DFT (r2SCAN) gives a (201) slab of orthorhombic dinickel boride (Ni₂B) (Cmce, no. 64) (spin-paired calculation) a surface energy of 2.36 J/m2.
DFT (r2SCAN) predicts that the (0001) surface of Mg3Ta2Mo2Si2N10 (P-3m1) has a surface energy of 0.06 J/m2.
DFT (r2SCAN) gives alpha-zirconium(11-20) a surface energy of 1.76 J/m2. Experiment gives Zr (α (hcp), P63/mmc) a mean surface energy of 1.9 J/m².
DFT (r2SCAN) gives rhombohedral CuMgBe₂AlO₅(01-15) (R3m, no. 160) (remark: may be polar) a surface energy of 1.41 J/m2.
DFT (r2SCAN) predicts that the (100) surface of orthorhombic GeS (Pnma) has a surface energy of 0.11 J/m2.
r2SCAN+D4 gives monoclinic AsPSe₃(102) (P2₁/c, no. 14) a surface energy of 0.12 J/m2.
DFT (r2SCAN) gives the (010) surface of B4AsP3 (Pmn21) a surface energy of 1.44 J/m2.
r2SCAN+rVV10 predicts that monoclinic PaOI₃(20-3) (C2/m, no. 12) has a surface energy of 0.13 J/m2.